Simulation summary

ordered Ta1.5Nb0.5O3 (space group P-1)
functional: r2SCAN meta-GGA
hole eff. mass (directional harmonic avg.): 1.414 m_e

RbBr (space group R3m)
functional: DFT-LDA
hole eff. mass (directional harmonic avg.): 1.152 m_e

Pb3Sn2ZnS6 (space group C2/m)
functional: r2SCAN meta-GGA
remark: doubtful
hole eff. mass (directional harmonic avg.): 0.188 m_e

NaLiScSbS4 (space group P2/m)
functional: r2SCAN meta-GGA
remark: doubtful
hole eff. mass (directional harmonic avg.): 0.328 m_e